Computed values

Calculations on the (110) surface of RuPtNi2 (P4/mmm) (11.2-Å-thick slab) with hybrid DFT (HSE06) yield a calculated band gap of 0.0 eV.

With hybrid DFT (HSE06), we obtain for the (10-10) surface of Sc6Sn2Si (P-62m) (6.6 Å film) a calculated band gap of 0.0 eV.

Calculations on the (001) surface of potassium dichloroiodate(I) (KICl2) (C2/c) (8.7-Å-thick slab) with hybrid DFT (HSE06) yield a calculated band gap of 3.7 eV.

With r2SCANh, we obtain for Ga2GeO5 (C2/c) a calculated band gap of 4.2 eV.

Calculations on a (110) film of TaNiAl2 (about 8 Å thick (on the ordered crystal's own axes), with Ge for the outermost Al) with optB88-vdW yield a calculated band gap of 0.0 eV.

Calculations on the (001) surface of ScGa2AlO6 (C2/c) (7.7-Å-thick slab) with hybrid DFT (HSE06) yield a calculated band gap of 4.1 eV.

Calculations on BaV2O6 (C2/m) with hybrid DFT (HSE06) yield a calculated band gap of 4.5 eV.

Calculations on the (100) surface of CaCoMnGe2 (I-4m2) (5.9-Å-thick slab) with DFT (r2SCAN) yield a calculated band gap of 0.0 eV.